Calculated properties

| compound | symmetry | system | functional | result |
|---|---|---|---|---|
| orthorhombic Sn2ZnCdO6 | No. 26 | - | DFT-r2SCAN | ΔH_f -1.66 eV/atom |
| monoclinic Nb4Zr3Y4C8 | No. 12 | - | DFT-r2SCAN | mean atomic volume 16.3 Å^3/atom |
| ThAl4C4 | I4 | - | DFT-r2SCAN | shear modulus μ 112 GPa; E-modulus 271 GPa |
| tetragonal Fe8TaSc3 | No. 115 | - | DFT-r2SCAN | mean atomic volume 14.2 Å^3/atom |
| monoclinic Zr2PdTe4 | No. 12 | - | DFT-r2SCAN | ρ 7.07 g/cm³; energy relative to the most stable decomposition products 66 meV/atom; E_coh 4.42 eV/atom; N(E_F) 0.26 per eV per atom |
| orthorhombic palladium diselenide | No. 61 | start: HSE06 | G₀W₀@HSE06 | lowest direct QP gap from one-shot GW starting from HSE06 1.37 eV; G0W0 offset of the lowest direct gap above the band gap (HSE06 starting point) 0.64 eV |
| rhombohedral Pt2Ca5 | No. 166 | - | DFT-r2SCAN | magnetic moment 0.00 μB/atom |
| RbPbBiF6 | Cm | - | r2SCAN+U | magnetic moment 0.00 μB/atom |